Computed values

Q: What does PBEsol give for neptunium tribromide (NpBr$_3$) [P6$_3$/m, no. 176] (+0.8% biaxial strain in the (0001) plane)?
A: The maximum spin magnetic moment on a single atom is 3.775 μB, the strain energy per atom is 0.379 meV atom⁻¹ and the mean in-plane normal stress in the tension-positive convention is 0.263 GPa.

Q: What does r2SCAN give for CuWO$_3$F$_2$ [P2$_1$/m, no. 11]?
A: The maximum spin magnetic moment on a single atom is 0.742 μB.

Q: What does PBEsol+U+SOC give for ferrous pyrophosphate (Fe$_2$P$_2$O$_7$) [C2/m, no. 12]?
A: The maximum spin magnetic moment on a single atom is 3.837 μB and the highest atom-resolved orbital moment m$_L$ in absolute value is 0.036 μB.

Q: What does r2SCANh give for Tb$_3$Ga$_5$O$_{12}$ [Ia$\bar{3}$d, no. 230]?
A: The maximum spin magnetic moment on a single atom is 5.935 μB.

Q: What does BEEF-vdW give for C5H10N2NiO8 [P-1] (at 4 GPa)?
A: The maximum spin magnetic moment on a single atom is 1.619 μB.

Task: estimate the LDA (VWN) result for Sr$_2$NiTeO$_6$ [Immm, no. 71] (spins up-up-down).
Answer: maximum spin magnetic moment on a single atom 1.410 μB and magnetic energy difference E − E(FM start) -104.9 meV per Ni atom

Task: estimate the rMS-RPBEl result for Cs$_2$FeBrF$_6$ [I4/mmm, no. 139] (-1.2% uniaxial strain along [110]).
Answer: maximum spin magnetic moment on a single atom 2.761 μB

Task: estimate the LDA+U+SOC result for CmCl$_3$ [P6$_3$/m, no. 176].
Answer: maximum spin magnetic moment on a single atom 6.421 μB and highest atom-resolved orbital moment m$_L$ in absolute value 0.110 μB

Task: estimate the LMBJ result for Ca$_2$OsBiO$_6$ [R$\bar{3}$, no. 148] (-3% biaxial strain in the (0001) plane, other dimensions held).
Answer: maximum spin magnetic moment on a single atom 2.424 μB

Task: estimate the HSE06+D3(BJ) result for VSnSe$_3$Te [Pm, no. 6].
Answer: maximum spin magnetic moment on a single atom 1.837 μB

Q: What does vdW-DF-cx give for Cr$_2$TiTaN$_4$ [Cm, no. 8] (remark: doubtful: the cells may differ in a second way, such as a distortion that only some of them made, so their differences needn't come from the stated change)?
A: The maximum spin magnetic moment on a single atom is 2.174 μB.

Task: estimate the HSE06 result for RbFeF$_6$ [R$\bar{3}$m, no. 166] (spins 120° spiral).
Answer: maximum spin magnetic moment on a single atom 2.728 μB and energy referenced to the calculation started from parallel spins 5.583 meV per Fe atom

Task: estimate the rMS-RPBEl result for iron (Fe) [Fm$\bar{3}$m, no. 225] (+1.5% uniaxial strain along [111]) (remark: doubtful).
Answer: maximum spin magnetic moment on a single atom 2.681 μB, strain energy per atom -5.837 meV atom⁻¹ and uniaxial stress σ (positive in tension) 3.420 GPa
As measured, unstrained Fe (γ (fcc), Fm-3m) has an ordered moment of 0.7 μB (for Fe, approximate, metastable γ-Fe at low temperature).

Task: estimate the r2SCAN result for a nanosheet of NpSO$_5$ (+1.2% biaxial strain in its plane).
Answer: maximum spin magnetic moment on a single atom 1.127 μB

Task: estimate the HSE06 result for CaCrF$_5$ [Immm, no. 71].
Answer: maximum spin magnetic moment on a single atom 2.852 μB

Task: estimate the SOGGA result for manganese(III) chloride (MnCl$_3$) [R$\bar{3}$, no. 148].
Answer: maximum spin magnetic moment on a single atom 3.692 μB

Q: What does HSEsol give for vanadium ditelluride (VTe$_2$) [P$\bar{6}$m2, no. 187] (on the lattice of MoTe2)?
A: The maximum spin magnetic moment on a single atom is 1.391 μB.

Task: estimate the PBEsol+SOC result for EuAgTeF [P4/nmm, no. 129] (+3% uniaxial strain along [110]).
Answer: maximum spin magnetic moment on a single atom 6.608 μB and highest atom-resolved orbital moment m$_L$ in absolute value 0.091 μB

Task: estimate the PBEsol+SOC result for La2MnZnAs2S2 [P-4m2].
Answer: maximum spin magnetic moment on a single atom 3.679 μB and highest atom-resolved orbital moment m$_L$ in absolute value 0.029 μB

Q: What does PBEsol give for U$_2$RuGa$_8$ [P4/mmm, no. 123] (remark: not the ground state; doubtful)?
A: The maximum spin magnetic moment on a single atom is 1.533 μB.

Task: estimate the r2SCAN result for CaCoF$_5$ [C2/m, no. 12] (-2% biaxial strain in the (001) plane).
Answer: maximum spin magnetic moment on a single atom 3.215 μB, strain energy per atom 10.15 meV atom⁻¹ and mean in-plane normal stress in the tension-positive convention -5.163 GPa

Q: What does HSE06 give for Mn$_5$HgSe$_3$Te$_3$ [P3m1, no. 156]?
A: The maximum spin magnetic moment on a single atom is 4.555 μB.

Q: What does MS2 give for Mg2MnSe3 [Imm2] (at 2 GPa)?
A: The maximum spin magnetic moment on a single atom is 4.238 μB.

Task: estimate the HISS result for Fe$_6$PtPdNi$_2$ [P4mm, no. 99].
Answer: maximum spin magnetic moment on a single atom 3.369 μB